{"formula": "trigonal VCa₂O₃", "sg": "P-3m1", "xc": "r2SCAN+U", "largest on-site spin moment (sphere-integrated) [μB]": 2.22}
{"formula": "orthorhombic Ti₃O₅", "sg": "Cmc2₁", "xc": "r2SCAN+U", "largest on-site spin moment (sphere-integrated) [μB]": 0.66, "stabilization energy of the best altermagnetic state over the best competing magnetic state [meV per magnetic atom]": -7.8}
{"formula": "tetragonal Fe₄MoHf₅", "sg": "P4/mmm", "xc": "DFT (r2SCAN)", "largest on-site spin moment (sphere-integrated) [μB]": 1.40}
{"formula": "SrAg2RuCl8", "sg": "P-1", "xc": "r2SCAN+rVV10", "largest on-site spin moment (sphere-integrated) [μB]": 1.15}
{"formula": "PbNi(SeO3)2", "sg": "Cmc21", "xc": "r2SCAN+U", "largest on-site spin moment (sphere-integrated) [μB]": 1.71, "stabilization energy of the best altermagnetic state over the best competing magnetic state [meV per magnetic atom]": -2.6}
{"formula": "rhombohedral IrAgLa₂O₆", "sg": "R-3", "xc": "DFT (r2SCAN)", "largest on-site spin moment (sphere-integrated) [μB]": 0.80}
{"formula": "monoclinic TcHg₂Cl₈", "sg": "C2/m", "xc": "r2SCAN+rVV10", "largest on-site spin moment (sphere-integrated) [μB]": 2.01}
{"formula": "tetragonal AmRb₂Cl₆", "sg": "I4/m", "xc": "r2SCAN+rVV10", "largest on-site spin moment (sphere-integrated) [μB]": 5.07}
{"formula": "In5Ti2Cl12", "sg": "C2/m", "xc": "r2SCAN+U+rVV10", "largest on-site spin moment (sphere-integrated) [μB]": 0.79}
{"formula": "tetragonal WMnMgO₆", "sg": "P4₂nm", "xc": "r2SCAN+U", "largest on-site spin moment (sphere-integrated) [μB]": 2.59, "stabilization energy of the best altermagnetic state over the best competing magnetic state [meV per magnetic atom]": -12}
{"formula": "orthorhombic Ga₂Co₃Y", "sg": "Cmmm", "xc": "DFT (r2SCAN)", "largest on-site spin moment (sphere-integrated) [μB]": 1.53}
{"formula": "Ti2CoNi", "sg": "Amm2", "xc": "DFT (r2SCAN)", "largest on-site spin moment (sphere-integrated) [μB]": 0.54}
{"formula": "orthorhombic Ti₄Mg", "sg": "Immm", "xc": "DFT (r2SCAN)", "largest on-site spin moment (sphere-integrated) [μB]": 1.07}
{"formula": "tetragonal In₂CuIr₂CoTi₂", "sg": "P-4m2", "xc": "DFT (r2SCAN)", "largest on-site spin moment (sphere-integrated) [μB]": 1.66}
{"formula": "tetragonal Pd₂CoSc₃", "sg": "P4/mmm", "xc": "DFT (r2SCAN)", "largest on-site spin moment (sphere-integrated) [μB]": 1.42}
{"formula": "triclinic Ru₇Mg₂O₁₈", "sg": "P-1", "xc": "DFT (r2SCAN)", "largest on-site spin moment (sphere-integrated) [μB]": 1.16}